At the r2SCAN+rVV10//rev-vdW-DF2 level, the reaction ring-C6* → chain-C6* on Ru(0001) (chain-C6: a chain of bare carbon atoms, ring-C6: a ring of bare carbon atoms) (remark: not checked against measurements) shows a surface reaction energy ΔE, each adsorbate in its own cell of -0.69 eV. According to ωB97M-V/SMD//B3LYP-D4, the fourth transition state in the aqueous cleavage of the Ge-Ge bond of GeH2(OH)-GeH3 (a cluster model of germanium) by F⁻ (3 further explicit waters, etchant at 1 mol/L, associative path; at this point: H transfer) has a central Ge atomic charge (IAO) of 1.19 e and an IAO partial charge of the leaving germanium atom of -0.10 e. At the PBE0-D3(BJ)/SMD//B3LYP-D4 level, Si–O bond cleavage in Si(OSiH3)2F-OSiH3 (a cluster model of SiO2) by aqueous F⁻ in the presence of NH4⁺ (explicit solvation by 3 extra waters, 1 molar etchant in preassociated form, associative channel) (remark: this method missed its lab check) shows a Gibbs free energy barrier at 25 °C (largest rise from the reactants or any preceding minimum) of 76.0 kJ mol⁻¹ and a decadic logarithm of the Eyring–Polanyi rate per bond in s⁻¹ at 25 °C with the pre-formed etchant complex at 1 mol dm⁻³ of -0.5. According to DD-PBE0, a peroxy linkage formed by self-trapped holes (charge state +2) in an amorphous oxide of In and Ga in the atomic ratio 1:1 (within a few Å of a VBM O site, initial bonds: O–In 2.04 Å, O–In 2.10 Å, O–In 2.11 Å) (remark: a learned potential made the glass; not checked against measurements, and a related check on crystals missed; a single hole may be bound too weakly; one site in one model) has an effective electron correlation energy (U) of -0.19 eV. According to PBEsol, a surface step running in the [010] direction on the (100) facet with aluminum termination of cubic RuAl [Pm-3m, #221] (unreconstructed, one layer high, from the vicinal (401) surface with terraces 11.9 Å wide, second lowest-energy edge termination in PBEsol at midway chemical potentials, whose least coordinated atom is Al with 8 neighbours, with 0.5 fewer Al atoms per period than the crystal and its terraces would have) (remark: the same calculation in r2SCAN+rVV10 missed its lab check) has a step-edge formation energy per repeat (Δμ at the centre of the window between the elemental limits) of 1153 meV, a ledge energy per unit length at the centre of the chemical potential window set by the pure elements of 387.2 meV/Å, an E_step per period (Ru-rich, μ_Ru = μ of pure Ru) of 846 meV and an E_step per period (Al-rich, μ_Al = μ of pure Al) of 1460 meV. At the PBE0-D3(BJ)//ωB97X-D3(BJ) level, the gas-phase dissociation SnH2Ph → SnHPh + H (remark: not checked against measurements) shows a bond dissociation energy at 0 K of 1.90 eV. At the transition-state theory on r2SCAN+rVV10 level, the etch step Cl2(g) → Cl (on 1 O) + Cl (on 1 Ti) (Cl2 breaking its Cl-Cl bond) on adsorbate-free rutile-type TiO2(110) (surface unit cell of 1.15 nm²) (remark: not checked against measurements; sensitive to the slab's thickness) shows a log10(rate/s⁻¹) per free site, from the gas at 1 Torr and 25 °C of 0.5, a log10(rate/s⁻¹) per free site, from the gas at 1 Torr and 250 °C of 1.0, a log10(rate/s⁻¹) per free site, from the gas at 1 Torr and 600 °C of 1.5, a log10 k_ads→TS (s⁻¹) at 25 °C, adsorbed state as reactant of 1.4, a log10 k_ads→TS (s⁻¹) at 250 °C, adsorbed state as reactant of 5.8 and a log10 k_ads→TS (s⁻¹) at 600 °C, adsorbed state as reactant of 8.1. At the transition-state theory on optB88-vdW//r2SCAN+rVV10 level, the reaction SiMe3(NEt2) → C7H18NSi* + H* (by C-H scission, with the H going to the surface's N; SiMe3(NEt2) = (diethylamino)trimethylsilane) on bare TiN(100) slab (lateral cell area 1.16 nm², under 10 Pa of gas) (remark: r2SCAN+rVV10 missed its lab check on sticking probabilities; the product can fall back, so it assumes a further step that takes 1 s; with estimated vibrations) shows a log10 of the net rate per site in s⁻¹ at 150 °C, ignoring competing reactions of -14.9, a log10 of the net rate per site in s⁻¹ at 250 °C, ignoring competing reactions of -14.9, a log10 of the net rate per site in s⁻¹ at 350 °C, ignoring competing reactions of -14.8 and a log10 of the net rate per site in s⁻¹ at 450 °C, ignoring competing reactions of -14.7. At the r2SCAN on HSE06 geometries level, the V_Ga defect in zinc-blende GaP [F-43m, #216] (charge -1, spin 1, about C3v symmetry, nucleus: P with 4 Ga at 2.36 to 2.37 Å, 3.91 Å from the atom with the most spin, mean of 3 alike) (remark: the isotropic part lacks core polarization) shows a ³¹P isotropic hyperfine interaction a_iso of 13.1 MHz and a ³¹P anisotropic hyperfine coupling constant b (A∥ = a + 2b) of 6.11 MHz. According to PBEsol, off-center O on Ru's site in Ru2Al3 [I4/mmm] (remark: not checked against measurements) has an E_f − E_f,min for O sites, Ru-rich limit bounded by zero native defect formation energy of 0.64 eV, an E_f − E_f,min for O sites, Al-rich limit bounded by zero native defect formation energy of 0.00 eV and a formation energy relative to the most stable O site, at the midpoint of the chemical potential range of 0.00 eV. At the r2SCAN ΔSCF on r2SCAN+rVV10 geometries level, a surface Zn atom (bonded to 3 O, and to Cl of the adsorbate; level with the adsorbate-free surface's top heavy atom; one of 4 alike) beside the adsorbed product of the step HfCl4 → HfCl3* + Cl* on bare wurtzite ZnO(10-10) surface (adsorbed at a surface density of 0.75 × 10¹⁴ per cm²) (remark: its lab check passed, but had no case like this; its calibration, in a metal, may not carry over; the product may have lower forms) shows a BE(Zn 2p3/2) relative to E_vac of the surface prior to adsorption (single-line experimental calibration) of 1026.51 eV. At the PBE0-D3(BJ)//ωB97X-D3(BJ) level, the reaction GeH(GeH3)(g) + e⁻ → GeH⁺(g) + GeH3⁻(g) + e⁻ (remark: not checked against measurements) shows a 0 K thermochemical threshold energy of 8.60 eV. At the RPBE//rev-vdW-DF2 level, SiH3SiH/MoSi2(10-11) (hexagonal phase, Si termination) (remark: the same calculation in rev-vdW-DF2 missed its lab check; the surface itself rearranges; some starts fell apart, so it may be short-lived) shows an energy of formation from SiH4(g) and H2(g) of -0.31 eV. According to r2SCAN+rVV10, one Cl2 molecule in densified amorphous SiO2 (at one cell's lowest site, centred 2.48 Å from the nearest atom of the undisturbed glass, closest contact Cl to O 2.78 Å, at rest) (remark: the glass is a bond-switching model; for the intact gas, which may also react with the glass) has a total Bader charge of the molecule of -0.01 e, an internuclear distance of the molecule's bond of 1.978 Å, a maximum displacement magnitude among the glass matrix atoms of 0.24 Å and a strain energy stored in the glass of 0.28 eV. At the transition-state theory on RPBE//r2SCAN+rVV10 level, the etch step *SnF + HF(g) → *SnF-F + H (on 1 O) (HF splitting its H-F bond) on fluorinated rutile SnO2(110), with 4.7 terminal F and 4.7 bridging F per nm² (1.29 nm² supercell) (remark: not checked against measurements; sensitive to the slab's thickness) shows a log10(r/s⁻¹) for barrier crossing per vacant site from the gas at 1 Torr and 25 °C of -30.9, a log10(r/s⁻¹) for barrier crossing per vacant site from the gas at 1 Torr and 250 °C of -16.9 and a log10(r/s⁻¹) for barrier crossing per vacant site from the gas at 1 Torr and 600 °C of -9.4. According to HSE06 on r2SCAN geometries, an O atom (neighbours Zn at 2.04 Å (which has 4 O), In at 2.09 Å (5 O), Ga at 2.11 Å (5 O), In at 2.16 Å (6 O); 2.79 Å from the defect) at interstitial H (charge -1; as H on metal; nearest metals In at 1.9 Å, In at 2.1 Å, In at 2.9 Å, In at 3.0 Å and Zn at 3.4 Å) in a-In–Ga–Zn–O with cation ratio In:Ga:Zn = 4:1:1 (remark: such values missed their lab check; a learned potential made the glass; usually not the lowest form at this charge) has a C_Q(¹⁷O) of -2.01 MHz and an EFG tensor asymmetry of 0.70.